Computed values

Q: What does r2SCAN meta-GGA give for an isolated 0.4 nm thick (110) slab of Rh [Fm-3m, #225] (thickness of 3 atomic planes) (remark: magnetic here, unlike the bulk, perhaps spuriously; functionals differ widely on its moments)?
A: The largest local magnetic moment on any atom is 0.38 μB, the minimum local magnetic moment (negative if antiparallel to the largest) is 0.22 μB and the Σμ_i over all atoms in the 3-atom cell is 0.82 μB.

Q: What does r2SCAN meta-GGA give for an isolated 1.9 nm thick (110) slab of RuAl [Pm-3m, #221] (thickness: 9 atomic layers, adsorbate: O (ordered, top side only), coverage: 7.9 atoms/nm²) (remark: magnetic here, unlike the bulk, perhaps spuriously; functionals differ widely on its moments)?
A: The largest local magnetic moment on any atom is 0.55 μB, the minimum local magnetic moment (negative if antiparallel to the largest) is -0.06 μB and the Σμ_i over all atoms in the 19-atom cell is 1.21 μB.

Q: What does DFT (PBEsol) give for decohesion at a (0001) layer of magnesium atoms substituting for cobalt in Co [P63/mmc, #194] (Γ_Mg = 4.78 nm⁻² (1 per 4 primitive 2D cells), cell charge q = 0, cleaved between atomic planes spaced by 1.98 Å)?
A: The max. atomic magnetic moment (rigid opening displacement δ = 0.25 Å) is 1.66 μB, the max. atomic magnetic moment (rigid opening displacement δ = 0.45 Å) is 1.71 μB, the max. atomic magnetic moment (rigid opening displacement δ = 0.55 Å) is 1.72 μB, the max. atomic magnetic moment (rigid opening displacement δ = 0.65 Å) is 1.74 μB, the max. atomic magnetic moment (rigid opening displacement δ = 0.9 Å) is 1.76 μB and the max. atomic magnetic moment (rigid opening displacement δ = 1.4 Å) is 1.78 μB.